DFT results

crystal	space group	system	theory	remark	result
rhombohedral AlHf6N (11-20) surface	R-3	8.3 Å film	mBEEF	-	DOS within ~0.2 eV of EF 0.928 states/eV per atom
triclinic AlIn4BP4As2	P1	-	GGA-PBEsol	-	direction-averaged hole mass mh (harmonic mean) 0.138 m0; formation energy referenced to the Cm phases of In2BP2As and In2AlP2As 0.968 meV/atom
monoclinic ordered PtS1.25Te0.75	Pm	neutral S self-interstitial (S_i), 24-atom cell, from the pure elements	HSE	doubtful: it includes the strain energy of another functional's geometry	ΔEf 1.4 eV
orthorhombic Ga4ZrSc	Imm2	-	PET-OMAD-S (machine-learned potential)	-	bulk elastic modulus 94 GPa
tetragonal NiLaCa2 (110) surface	P4mm	7.5 Å film	r²SCAN	-	surface energy per unit area 0.6 J/m2
monoclinic Zr2LaKO6	C2/m	-	r²SCAN	-	bulk elastic modulus 83 GPa
Hf3TiV2Ta4C10	Pm	-	MACE-MPA-0 (machine-learned potential)	-	shear modulus (VRH average) 204.0 GPa; VRH-averaged elastic modulus E 501.2 GPa; highest Gamma-point phonon wavenumber of the calculated cell 709.2 cm⁻¹; formation energy referenced to the R3m phases of Ti2VTa2C5 and Hf2VTa2C5 7.454 meV/atom; νH 0.229; longitudinal sound velocity vl (polycrystalline) 7.103 km/s
cubic MoNaF6 (001) surface	Fm-3m	8.3 Å film	SCAN+rVV10	-	magnetic moment per atom 0.1 μ_B/atom
tetragonal GaAl2Ni9	P4/mmm	-	TASK	-	magnetic moment per atom 0.2 μ_B/atom
Al2PAs	P-6m2	(11-20) surface, 5.5 Å film	GGA-PBEsol	doubtful	DOS within ~0.2 eV of EF 0.194 states/eV per atom
PbLi2Na2Sb2	-	(10-11) thin film, about 8 Å thick (on the ordered crystal's own axes), with Cu for the outermost Li	r²SCAN	-	conduction band minimum below the vacuum level 3.5 eV
tetragonal Pt2CoW (100) surface	I4/mmm	7.5 Å film	HSE	-	vacuum work function 5.1 eV
monoclinic CaSr3Ge2S8	C2	-	PET-OMat-S (machine-learned potential)	-	average volume per atom 28 Å³/atom
orthorhombic strontium tin oxide	C222_1	neutral vacant O site (Va_O) (site 2 of 4), 40-atom cell	HSE	-	average outward breathing displacement of the defect's nearest neighbours -0.047 Å; maximum change in position of a host atom 0.262 Å
SrLaIr2Ge4	Amm2	(010) surface, 4.4 Å film	GGA-PBEsol	-	calculated E_gap 0.0 eV
orthorhombic GaCuZr	Imm2	neutral vacant Cu site (Va_Cu), 24-atom cell	SOGGA	-	DOS within ~0.4 eV of EF 0.682 states/eV per atom
Cu2GaAlTe4	I-42m	neutral Te vacancy, 32-atom cell	LDA	-	calculated ε(lowest unoccupied) − ε(highest occupied) 0.100 eV
Mn2FeGe	F-43m	(110) surface, 8.0 Å film	HSE	-	calculated E_gap 0.0 eV
InGeTe3	-	2D form	TM	-	ionization energy 5.4 eV
cubic Ir7Zr	Fm-3m	neutral vacant Ir site (Va_Ir) (next to 12 Ir), 32-atom cell	mBEEF	-	DOS within ~0.4 eV of EF 0.729 states/eV per atom
trigonal Pt2TiS2Se4	P-3m1	P replacing Se (P_Se) (site 1 of 2), 1 in 16	v2-sregTM	-	DOS within ~0.4 eV of EF 0.380 states/eV per atom
cubic dimagnesium germanide	-	Au replacing Mg (Au_Mg), 1 in 16	r²SCAN	doubtful: the moment doesn't fit the electron count, so bands are partly filled on this k-mesh	calculated ε(lowest unoccupied) − ε(highest occupied) 0.000 eV
InSbSe3	-	neutral vacant Sb site (Va_Sb) in a sheet, 35-atom cell, from the pure elements	HSE	doubtful: it includes the strain energy of another functional's geometry	ΔEf 2.1 eV
monoclinic MnNaRb2O4	P2_1/m	N replacing O (N_O) (site 1 of 3), 1 in 16	r2SCAN+rVV10	doubtful	calculated largest Eg near the Fermi energy 0.925 eV